Ruddlesden-Popper Sr₂ZrO₄ (I4/mmm) ((001) biaxial strain, ε = -1.5%) was studied in r²SCAN, where its unit cell dimension a equals 4.061 Å, its unit-cell parameter c equals 12.90 Å, its ρ equals 5.157 g/cc, its average nearest-neighbor distance ⟨d_NN⟩ equals 2.167 Å, its distance from zirconium to the closest atom in its first coordination shell equals 2.031 Å and its longest Zr–neighbour distance in the first coordination sphere equals 2.126 Å.